Calculated properties

With B3LYP-D4/C-PCM with 12 explicit outer waters, we obtain for Sn(C₂H₈N₂)(H₂O)₂²⁺ (aq) (seesaw, singlet, ligand bound by 2 amine N; ligand, in any protonation state: ethylenediamine) an average bond distance between Sn and the amine N of the ligand of 2.346 angstrom, an average Sn–O distance to the coordinated water molecules of 2.508 angstrom, a number of H-bonds donated to outer-shell waters of 5 and a number of H-bonds accepted by the solute from the outer waters of 1.